Simulation summary

the gas-phase reaction SbHCl2 → SbCl2 + H was studied in ωB97M-V//PBE0-D3(BJ), where its bond dissociation enthalpy at 298 K equals 255.2 kJ/mol, its Gibbs energy of reaction at 298 K and 1 bar equals 222 kJ/mol, its Gibbs energy of reaction at 500 K and 1 bar equals 199 kJ/mol and its Gibbs energy of reaction at 700 K and 1 bar equals 176 kJ/mol.
Within r2SCAN-D4//PBE0-D3(BJ), the gas-phase reaction AlMeCl2(OH2) → AlMeCl2 + H2O (remark: this method missed its lab check) is found to have a bond dissociation enthalpy at 298 K of 100.9 kJ/mol.
Within PBE0-D3(BJ), the gas-phase reaction ZnF → Zn + F is found to have a bond dissociation enthalpy at 298 K of 285.9 kJ/mol and a reaction entropy at 298 K and 1 bar of 87 J/(mol K).
the gas-phase reaction La(OMe)3 → La(OMe)2 + OMe was studied in ωB97M(2)//PBE0-D3(BJ) (remark: not checked against measurements), where its bond dissociation enthalpy at 298 K equals 440.1 kJ/mol.
Within ωB97M(2)//PBE0-D3(BJ), the gas-phase reaction AlMe2Cl(PMe3) → AlMe2Cl + PMe3 (remark: this method missed its lab check) is found to have a bond dissociation enthalpy at 298 K of 101.3 kJ/mol.
the gas-phase reaction Se(OEt)2 → Se(OEt) + OEt was studied in ωB97M(2)//PBE0-D3(BJ) (remark: not checked against measurements), where its bond dissociation enthalpy at 298 K equals 247.6 kJ/mol.
the gas-phase reaction Ge(iPr-fmd)2 → Ge(iPr-fmd) + iPr-fmd (iPr-fmd: N,N'-diisopropylformamidinato) was studied in ωB97M-V//PBE0-D3(BJ) (remark: not checked against measurements), where its bond dissociation enthalpy at 298 K equals 304.8 kJ/mol, its Gibbs energy of reaction at 298 K and 1 bar equals 237 kJ/mol, its Gibbs energy of reaction at 500 K and 1 bar equals 189 kJ/mol and its Gibbs energy of reaction at 700 K and 1 bar equals 141 kJ/mol.
the gas-phase reaction AuCl(C2H4) → AuCl + C2H4 was studied in ωB97M(2)//PBE0-D3(BJ) (remark: this method missed its lab check), where its bond dissociation enthalpy at 298 K equals 202.6 kJ/mol.
the gas-phase reaction TiCpF3 → TiCpF2 + F was studied in PBE0-D3(BJ), where its bond dissociation enthalpy at 298 K equals 502.6 kJ/mol and its reaction entropy at 298 K and 1 bar equals 167 J/(mol K).
Within ωB97M(2)//PBE0-D3(BJ), the gas-phase reaction Y(acnac)3 → Y(acnac)2 + acnac (acnac: 4-methylamino-3-penten-2-onato) (remark: not checked against measurements; the functionals disagree widely) is found to have a bond dissociation enthalpy at 298 K of 514.6 kJ/mol.
the gas-phase reaction BCl3(SMe2) → BCl3 + Me2S was studied in PBE0-D3(BJ) (remark: this method missed its lab check), where its bond dissociation enthalpy at 298 K equals 73.5 kJ/mol and its reaction entropy at 298 K and 1 bar equals 162 J/(mol K).
the gas-phase reaction GaMe3(AsH3) → GaMe3 + AsH3 was studied in CCSD(T)//PBE0-D3(BJ), where its bond dissociation enthalpy at 298 K equals 22.9 kJ/mol.
Within ωB97M(2)//PBE0-D3(BJ), the gas-phase reaction WO2Br2 → WO2Br + Br is found to have a bond dissociation enthalpy at 298 K of 387.6 kJ/mol.
the gas-phase reaction SI2 → SI + I was studied in ωB97M-V//PBE0-D3(BJ) (remark: not checked against measurements; spin-orbit coupling is treated only roughly), where its bond dissociation enthalpy at 298 K equals 144.3 kJ/mol, its Gibbs energy of reaction at 298 K and 1 bar equals 110 kJ/mol, its Gibbs energy of reaction at 500 K and 1 bar equals 87 kJ/mol and its Gibbs energy of reaction at 700 K and 1 bar equals 63 kJ/mol.
the gas-phase reaction SiMe3(NH2) → SiMe3 + NH2 was studied in ωB97M-V//PBE0-D3(BJ) (remark: not checked against measurements), where its bond dissociation enthalpy at 298 K equals 461.5 kJ/mol, its Gibbs energy of reaction at 298 K and 1 bar equals 415 kJ/mol, its Gibbs energy of reaction at 500 K and 1 bar equals 384 kJ/mol and its Gibbs energy of reaction at 700 K and 1 bar equals 353 kJ/mol.
the gas-phase reaction HfCl3(NC4H8) → HfCl3 + NC4H8 (NC4H8: pyrrolidino) was studied in CCSD(T)//PBE0-D3(BJ) (remark: not checked against measurements), where its bond dissociation enthalpy at 298 K equals 406.1 kJ/mol.
the gas-phase reaction SiCl3(OSiMe3) → SiCl3 + OSiMe3 was studied in ωB97M(2)//PBE0-D3(BJ) (remark: not checked against measurements), where its bond dissociation enthalpy at 298 K equals 576.9 kJ/mol.
the gas-phase reaction TiH(OMe)3 → Ti(OMe)3 + H was studied in ωB97M(2)//PBE0-D3(BJ) (remark: not checked against measurements), where its bond dissociation enthalpy at 298 K equals 251.8 kJ/mol.
Within ωB97M-V//PBE0-D3(BJ), the gas-phase reaction B(NMe2)(OH)2 → B(NMe2)(OH) + OH (remark: not checked against measurements) is found to have a bond dissociation enthalpy at 298 K of 602.4 kJ/mol, a Gibbs energy of reaction at 298 K and 1 bar of 554 kJ/mol, a Gibbs energy of reaction at 500 K and 1 bar of 520 kJ/mol and a Gibbs energy of reaction at 700 K and 1 bar of 486 kJ/mol.
the gas-phase reaction LaCp3(CO) → LaCp3 + CO was studied in CCSD(T)//PBE0-D3(BJ) (remark: not checked against measurements), where its bond dissociation enthalpy at 298 K equals 38.1 kJ/mol.
Within ωB97M-V//PBE0-D3(BJ), the gas-phase reaction Mg(EtCp)2 → Mg(EtCp) + EtCp (remark: not checked against measurements) is found to have a bond dissociation enthalpy at 298 K of 340.8 kJ/mol, a Gibbs energy of reaction at 298 K and 1 bar of 280 kJ/mol, a Gibbs energy of reaction at 500 K and 1 bar of 236 kJ/mol and a Gibbs energy of reaction at 700 K and 1 bar of 193 kJ/mol.
the gas-phase reaction AsMe2(SiH3) → AsMe2 + SiH3 was studied in PBE0-D3(BJ), where its bond dissociation enthalpy at 298 K equals 259.1 kJ/mol and its reaction entropy at 298 K and 1 bar equals 159 J/(mol K).
Within PBE0-D3(BJ), the gas-phase reaction GaCl2(NEtMe) → GaCl2 + NEtMe (remark: not checked against measurements) is found to have a bond dissociation enthalpy at 298 K of 292.3 kJ/mol and a reaction entropy at 298 K and 1 bar of 186 J/(mol K).
Within CCSD(T)//PBE0-D3(BJ), the gas-phase reaction RhCp(CO)(SMe2) → RhCp(SMe2) + CO (remark: not checked against measurements; a ground state's spin is unsure) is found to have a bond dissociation enthalpy at 298 K of 238.8 kJ/mol.